Calculated properties

Compound; Symmetry; System; Theory; Remark; Valence band maximum below the vacuum level [eV]; measured
Mg2CdZnS4(010) slab; Pmn2_1, No. 31; -; r2SCAN+rVV10; -; 6.7; -
Cs2PdC2(10-10) slab; P-3m1, No. 164; -; r2SCAN; -; 1.7; -
Cu2CrS4(001) slab; P-42m, No. 111; without spin polarization; r2SCAN+rVV10; -; 5.6; -
Ba(BrO3)2(001) slab; C2/c, No. 15; -; r2SCAN; -; 7.8; -
AlAsTe(001) slab; Pnma, No. 62; -; r2SCAN+rVV10; -; 5.0; -
KBiP2S6(101) slab; P2_1, No. 4; -; r2SCAN+rVV10; -; 5.8; -
CsSb2S4(10-1) slab; P-1, No. 2; -; r2SCAN+rVV10; -; 4.3; -
Na2TeO4(110) slab; Pbcn, No. 60; -; r2SCAN; -; 6.0; -
Li5YS4(011) slab; Immm, No. 71; -; r2SCAN; -; 4.6; -
Ti(CO3)2(001) slab; P2_1/c, No. 14; -; r2SCAN+rVV10; -; 8.3; -
DyBiSe3(100) slab; Pnma, No. 62; -; r2SCAN+rVV10; 4f levels left out; 5.4; -
Cs2ZrAs2(010) slab; Ibam, No. 72; -; r2SCAN; -; 2.3; -
wurtzite GaN; P63mc; (10-10) surface; r2SCAN+rVV10; -; 5.9; "GaN (P63mc): ionisation energy = 7.5 eV (p-type; sum of electron affinity and band gap)"
LiCa3RuO6(11-20) slab; R-3c, No. 167; -; r2SCAN; -; 3.8; -
Na2PbIn2O6(001) slab; C2/m, No. 12; -; r2SCAN; -; 3.8; -
RaCrO4(112) slab; I4_1/a, No. 88; without spin polarization; r2SCAN; -; 7.0; -
RbLi6TaO6; R-3m; (10-11) surface; r2SCAN; -; 3.6; -
Cu4GaAl3(SO4)8(20-1) slab; C2/m, No. 12; -; r2SCAN; -; 5.5; -
MgNiSiO4; Pnma; (100) surface; r2SCAN+U; -; 6.2; -
Ni2V2O7(010) slab; P2_1/c, No. 14; -; r2SCAN+U; -; 8.1; -
AlS(0001) slab; P6_3/mmc, No. 194; -; r2SCAN; -; 6.2; -
LiHgI3; Cmc21; (010) surface; r2SCAN+rVV10; -; 6.7; -
LaTeI(001) slab; Pmmn, No. 59; -; r2SCAN; -; 6.3; -
CuHg2InS4(110) slab; Pmn2_1, No. 31; -; r2SCAN+rVV10; -; 5.4; -